Calculated properties

crystal; case; theory; remark; shortest Ru–Ru bond length [Å]; largest bonded Ru–Ru distance [Å]; smallest r(Ru–O) to the adsorbed species [Å]; maximum Ru–O bond distance to the adsorbate [Å]
bare Ru(0001) slab; "surface Ru atom (bonded to 9 Ru, and to 2 O of the adsorbate; 0.1 Å above the adsorbate-free surface's top heavy atom; one of 2 alike) beside intact adsorbed RuO4, 0.99 nm⁻² coverage"; r2SCAN+rVV10; "partly dissociated, with a bond stretched by over 18%; at best metastable, as a reacted form is lower"; 2.60; 2.89; 2.03; 2.06